Calculated properties

crystal & symmetry & functional & longest distance from Si to its first shell of neighbours [Å] \\
\hline
NiCoSi$_{2}$ & Pmc2$_{1}$, no. 26 & PBE & 2.616 \\